Computed values

substitutional Ga on the W site in amorphous W4N, averaged over the different sites by PBEsol on r2SCAN geometries (remark: not checked against measurements; a learned potential made the glass; sites were chosen for an easy hop of the host's atom) => binding energy to a neighbouring W vacancy (positive if they attract) 0.25 eV